Crystal  Symmetry  System  Method  Result
InAl7N8  Cm  Ag on In's site, an ordered alloy  DD-RSH-CAM  Ag–N nearest-neighbour bond length for charge -2 2.21 Å; displacement of Ag from the lattice site in charge state -2 0.12 Å
ordered Sc$_{0.125}$Al$_{0.875}$N  Cm, no. 8  $\mathrm{Ag_{Sc}}$ defect, alloy with ordered site occupancies  r²SCAN  Ag–N nearest-neighbour bond length for charge +2 2.08 Å; displacement of Ag from the lattice site in charge state +2 0.02 Å; Ag–N nearest-neighbour bond length for charge +1 2.11 Å; displacement of Ag from the lattice site in charge state +1 0.05 Å; Ag–N nearest-neighbour bond length for charge -1 2.12 Å; displacement of Ag from the lattice site in charge state -1 0.13 Å
sinoite (disilicon dinitride oxide)  -  $\mathrm{Ag_{Si}}$ defect  r²SCAN  Ag–N nearest-neighbour bond length for charge -2 2.01 Å; displacement of Ag from the lattice site in charge state -2 0.54 Å; Ag–O nearest-neighbour bond length for charge -3 2.06 Å; displacement of Ag from the lattice site in charge state -3 0.77 Å